PET-MAD-S 1.6 (machine-learned potential) run on Cs2H2S (C2/c) finished: shear modulus (Hill average) = 5.94 GPa, Young's modulus (Hill average) = 15.80 GPa, Poisson's ratio (Hill average) = 0.330, longitudinal speed of sound in a polycrystal = 2.563 km/s, transverse speed of sound in a polycrystal = 1.290 km/s, elastic Debye temperature = 142.0 K
r2SCAN+D3(BJ) run on InH3 (Immm) finished: volume = 11.6 Å³ per atom
r²SCAN run on TiNiSi4 (R-3m) finished: formation energy = -0.35 eV per atom
HISS run on ordered MnIn0.5Ga0.5 (P4/mmm) finished: bulk modulus = 61 GPa